Formula	Symmetry	System	Functional	Remark	Formation energy E_f [eV]
Co2NiS4	I41/amd	neutral S antisite on the Ni site, pure-element reservoirs, 28-atom supercell	LDA	doubtful: it includes the strain energy of another functional's geometry	2.87
ZrSi2N4	Pm	neutral N vacancy (site 8 of 8), 28-atom cell, from the pure elements	PBE	-	3.20
ordered Hf0.75Ti0.25N	I4/mmm	neutral Ti vacancy, pure-element reservoirs, 32-atom supercell	PBE	-	1.64
ordered Ge0.5Si2.5N4	Pm	neutral N vacancy (site 7 of 8), pure-element reservoirs, 28-atom supercell	MACE-MPA-0 (machine-learned potential)	-	2.85
In2NP	R3m	neutral N vacancy, 28-atom cell, from the pure elements	MACE-MPA-0 (machine-learned potential)	-	0.31
Pb3GeSi3C5	P3m1	neutral Pb vacancy (site 1 of 3), pure-element reservoirs, 36-atom supercell	PBEsol	doubtful: it includes the strain energy of another functional's geometry	4.66
In6ZnGeN8	P3m1	neutral N vacancy (site 4 of 4), pure-element reservoirs, 32-atom supercell	SevenNet-0 (machine-learned potential)	-	1.41
Sn2SiGe3	P3m1	neutral Si vacancy (next to 4 Sn), pure-element reservoirs, 36-atom supercell	AM05	doubtful: it includes the strain energy of another functional's geometry	1.00
ordered Ga0.5Al0.5N	Cm	neutral native Al interstitial, pure-element reservoirs, 36-atom supercell	SevenNet-l3i5+D3(BJ) (machine-learned potential)	-	6.12
MoS2	-	neutral Mo vacancy in a sheet, in-plane biaxial strain ε = +1.2%, 36-atom cell, S-rich limit	LDA	doubtful: it includes the strain energy of another functional's geometry	4.56
rock-salt PbS	-	neutral Pb vacancy, 32-atom host supercell, Pb-rich regime	rSCAN	-	2.72
AlInScN3	P3m1	neutral native N interstitial, pure-element reservoirs, 24-atom supercell	MACE-MPA-0 (machine-learned potential)	-	2.64
CdGdCsTe3	Cmcm	neutral native Te interstitial, pure-element reservoirs, 36-atom supercell	MACE-MPA-0 (machine-learned potential)	-	1.13
ordered AlTe0.5Se0.5	-	neutral Se antisite on the Te site in a sheet, pure-element reservoirs, 36-atom supercell	r²SCAN	-	-0.91
ordered Hf0.5Ti0.5Se2	P-3m1	neutral Ti vacancy, pure-element reservoirs, 24-atom supercell	r²SCAN	doubtful: it includes the strain energy of another functional's geometry	6.42
In3La	Pm-3m	neutral H at an interstitial site, 32-atom host supercell, La-rich regime	PBE	-	0.29